DFT results

According to LAK ΔSCF on r2SCAN geometries, a Si atom (bonded to 3 O at 1.63 to 1.66 Å and 1 Si at 2.51 Å; 1.4 Å from the defect's centre; 4.8 Å into the amorphous SiO2 from the electrode's outer plane) at an O vacancy (3.8 Å into the amorphous SiO2 from the electrode's outer plane) in a stack of amorphous SiO2 sandwiched between Ru(0001) electrodes with 1.1 additional O atoms/nm² (remark: atoms' shifts narrowly missed their lab check; one small model of the interface; the frozen core made Si's shifts 12% too large in test molecules) has a Si 2p chemical shift relative to the same atom in the absence of the defect of -1.00 eV.
At the HSE06 level, the (Hf_Al + v_Al) complex in aluminum nitride (AlN) (charge -1, spin 1/2, about C1 symmetry, nucleus: Al with 4 N at 1.87 to 1.89 Å, 1.87 Å from the atom with the most spin) shows a Voronoi spin population of the atom of 0.002 electrons, a net s-electron spin within the atom's projector augmented-wave sphere of -0.003 electrons, a site-projected net spin of p character (PAW sphere) of -0.005 electrons and an integrated d spin density inside the atomic PAW sphere of 0.005 electrons.
At the PBEsol on HSE06 geometries level, the (Ca_Ga + Fe_Ga) complex in gallium nitride (GaN) (charge +1, spin 5/2, about Cs symmetry, nucleus: Ga with 4 N at 1.93 to 1.96 Å, 3.21 Å from the atom with the most spin, mean of 2 alike) (remark: the ground state is unsure; not a gapped ground state in this method) shows a nuclear quadrupole coupling constant (NQCC) of gallium-69 of 7.89 MHz and a Voronoi spin population of the atom of 0.016 electrons.
According to RPBE//r2SCAN+rVV10, the reaction O-H* + Ta(NtBu)(NEt2)3 → O-Ta(NtBu)(NEt2)2* + HNEt2 (first ligand exchange) on monoclinic HfO2(001) with a bridging hydroxyl coverage of 7.6 OH/nm² (1.06 nm² surface cell) (remark: not checked against measurements) has a pre-reaction adsorption energy, negative when bound of 1.09 eV, an E(separated products) − E(separated reactants) of 0.54 eV, a best-site reaction energy including product desorption, from separated reactants to separated products (best of the sites found) of 0.42 eV, a reaction energy to the adsorbed product state, referenced to the separated reactants, before desorption of 1.54 eV and an energy cost of desorbing the gaseous product from the surface of -1.00 eV.